First-principles data

DFT (PBE) predicts that Ag6ZnAl in P4/mmm (on the lattice of Ag6ZnIn) has a mean nearest-neighbour distance of 2.937 angstrom and a mean Al-site bond distance (CN = 12) of 2.940 angstrom.
BLYP+D3(BJ) predicts that potassium lanthanum tin oxide (KLaSn<sub>2</sub>O<sub>6</sub>) in P4/mmm, #123 ((110)-plane biaxial strain: +1.5%) has an atomic volume of 14.3 Å³ per atom.
MACE-MPA-0 (machine-learned potential) predicts that dysprosium gallium oxide (DyGaO<sub>3</sub>) in R3c, #161 has a bulk modulus B<sub>0</sub> of 128 GPa.
DFT (PBE) predicts that TaNbTe8 in P422 has a formation energy from the elements of -0.29 eV per atom.
PBEsol+D3(BJ) predicts that strontium indium selenide (SrIn<sub>2</sub>Se<sub>4</sub>) in Cccm, #66 has a m<sub>h</sub>* (harmonic average over directions) of 0.674 m_e.
TPSS predicts that wurtzite AlN in P6<sub>3</sub>mc, #186 (uniaxial [0001] strain of +2.4%, laterally clamped) has a theoretical bandgap of 4.18 eV. In the lab, unstrained AlN (2H, P63mc) shows a band gap of 6.2 eV (300 K).
PET-OMat-S (machine-learned potential) gives the La-Y-Rh-Ga compound LaYRh<sub>6</sub>Ga<sub>4</sub> in P6/mmm, #191 a formation energy from the elements of -0.78 eV per atom.
RPBE predicts that the Mo-Ag compound MoAg in Pm-3m, #221 has an electronic density of states near the Fermi level (within about 0.2 eV) of 1.444 states/eV per atom and a mean magnitude of the group velocity on the Fermi surface of 3.773 10⁵ m/s.
PET-OMat-S (machine-learned potential) predicts that an ultrathin sheet of Ge (remark: without LO-TO splitting) has a highest-frequency Γ mode without LO–TO splitting of 281 cm^-1.
AM05 gives an ultrathin sheet of FeOCl (remark: not the ground state) a magnetization M of 1.32 Bohr magnetons per atom.
B3LYP predicts that ordered Ge<sub>0.5</sub>Si<sub>0.5</sub>O<sub>2</sub> in F-43m, #216 (under 1.5 GPa pressure) has a theoretical bandgap of 6.55 eV.
DFT (PBEsol) gives NbWMo2Se8 in P3m1 (at 6 GPa) an electronic density of states near the Fermi level (within about 0.4 eV) of 0.216 states/eV per atom.
r²SCAN+D3(BJ) predicts that SiH in P-3m1, #164 ((0001)-plane biaxial strain: -3%, cell clamped out of plane) has a mean nearest-neighbour distance of 1.485 angstrom, a minimum first-shell distance around H of 1.485 angstrom and a longest H–neighbour distance in the first coordination sphere of 1.485 angstrom.
DFT (r2SCAN) gives hafnium tantalum silicide (HfTaSi<sub>2</sub>) in R-3m, #166 a formation energy from the elements of -0.34 eV per atom.
DFT (PBE) gives wurtzite MgTe in P6<sub>3</sub>mc, #186 (remark: without LO-TO splitting) a highest-frequency Γ mode without LO–TO splitting of 255 cm^-1.
DFT (PBE) predicts that SrCd3O4 in Pm-3m has a shear modulus (VRH average) of 50.98 GPa, a Hill-averaged Young's modulus of 132.4 GPa, an elastic stiffness c11 of 178.6 GPa, an elastic stiffness c12 of 75.51 GPa, an elastic stiffness c44 of 50.60 GPa and a ν<sub>VRH</sub> of 0.299.